Compound, System, Method, Remark, Result
Ni(iPr-dad)2 adsorbed on Ni/Si-terminated NiSi(111) precovered with 2.6 H per nm², "1.54 nm² cell, iPr-dad: 1,4-diisopropyl-1,4-diazabutadiene", rev-vdW-DF2, -, q_ads (Bader) 0.27 e; Δφ on adsorption -1.30 eV; highest harmonic wavenumber of the adsorbate 3096 cm⁻¹
HCOOH adsorbed on Ir(211) precovered with 1.6 (MeCp) per nm², 1.82 nm² cell, rev-vdW-DF2, -, q_ads (Bader) -0.03 e; Δφ on adsorption -0.23 eV; highest harmonic wavenumber of the adsorbate 3014 cm⁻¹
EtCp adsorbed on Al-terminated Ni2Al3(10-11), -, rev-vdW-DF2, -, "q_ads (Bader) -1.93 e; work-function difference between the surface with and without the adsorbate, one adsorbate per 1.21 nm² -0.18 eV; highest harmonic wavenumber of the adsorbate 3083 cm⁻¹"
CoCp2 adsorbed on bare Mo(110), "coverage 0.89 per nm², intact", r2SCAN+rVV10, "partly dissociated, with a bond stretched by over 18%", adsorbate net charge from Bader analysis -2.07 e; ΔΦ -1.06 eV
AlCl4 adsorbed on Al-terminated D023-ZrAl3(110), -, rev-vdW-DF2, -, "q_ads (Bader) -2.09 e; work-function difference between the surface with and without the adsorbate, one adsorbate per 1.47 nm² 0.46 eV; highest harmonic wavenumber of the adsorbate 310 cm⁻¹"
Cu(dmap)2 adsorbed on Al-terminated θ-CuAl2(001) precovered with 5.5 C2H5 per nm², "1.83 nm² cell, dmap: 1-dimethylamino-2-propoxide", rev-vdW-DF2, "the surface itself rearranges; the layer rearranges into a higher form than its reference, and a lower one may exist; an adsorbed state may be short-lived; it may split as it lands", q_ads (Bader) -2.11 e; Δφ on adsorption -0.92 eV; highest harmonic wavenumber of the adsorbate 3108 cm⁻¹
SiH2I adsorbed on Ni-terminated δ-Ni2Si(100) (axes b < a < c) precovered with 5.7 I per nm², 1.05 nm² cell, rev-vdW-DF2, an adsorbed state may be short-lived, q_ads (Bader) 0.18 e; Δφ on adsorption -0.21 eV; highest harmonic wavenumber of the adsorbate 2149 cm⁻¹
Pt(MeCp)Me3 adsorbed on bare rutile TiO2(110), "coverage 0.87 per nm², intact", r2SCAN+rVV10, -, adsorbate net charge from Bader analysis 0.09 e; vacuum-level change caused by the adsorbate -0.93 eV